First-principles data

dangling bond on a twofold-coordinated N atom (two Si neighbors) close to the SiO2/Si3N4 interface, in the amorphous Si3N4, 6.0 Å away from interface 2 | HSE06 (remark: one site in one model; shallow levels aren't counted) | equilibrium charge state for EF = E_VBM of a-Si3N4 1 e | stable charge state with the Fermi level at the conduction band minimum of a-Si3N4 -1 e